Computed values

With r²SCAN with hybrid band edges, we obtain for a-Zn0.6Al0.4O1.2 in contact with GaN (remark: a learned potential made the glass) a hole injection barrier of 1.052 eV.
Calculations on the crystalline Hf3TiN4–a-ZrO2 interface with r²SCAN with HSE06 band edges (remark: a learned potential made the glass; doubtful) yield a p-type Schottky barrier of 4.296 eV.
With r²SCAN with HSE06 band edges, we obtain for the RuZr–a-SiO2 interface (remark: a learned potential made the glass; doubtful) a p-type Schottky barrier of 5.495 eV.
With r²SCAN+rVV10 with HSE06 band edges, we obtain for a Mo3Si(111) contact to Ge4As2Te7(0001) (remark: this method failed a lab check: a barrier's change between two metals on one substrate) a p-type Schottky barrier of -0.05 eV.
With r²SCAN with hybrid band edges, we obtain for a-Hf0.6Sr0.4O1.6 in contact with 4H-SiC (remark: a learned potential made the glass) a hole injection barrier of 2.546 eV.
Calculations on a-Zr0.9Ta0.1O2.05 in contact with 4H-SiC with r²SCAN with hybrid band edges (remark: a learned potential made the glass) yield a hole injection barrier of 2.094 eV.
With r²SCAN+rVV10 with HSE06 band edges, we obtain for a NbAu2(11-20) contact to PbS(100) (remark: this method failed a lab check: a barrier's change between two metals on one substrate) a p-type Schottky barrier of 0.27 eV.
With r²SCAN with hybrid band edges, we obtain for a-Al0.8Sm0.2O1.09N0.27 in contact with GaN (remark: a learned potential made the glass; 4f levels left out) a hole injection barrier of 0.387 eV.